* Ruddlesden–Popper Ti3Sr4O10, interstitial Mg atom: r2SCAN meta-GGA volume that one added Mg atom takes up 11.4 Å³, change of the cell's net moment with one Mg atom added 0.65 μB